Calculated properties

Formula & System & Method & Electronic DOS in a window of about ±0.2 eV centered on the Fermi energy [states/eV per atom] & Binding energy per unit area between the two layers [J m⁻²] \\
\hline
Se1 Te1 Zr1 & two-dimensional (2D) nanosheet, two monolayers stacked with a 180° twist, selenium above tellurium & PBE+D3(BJ) & 0.242 & 0.307 \\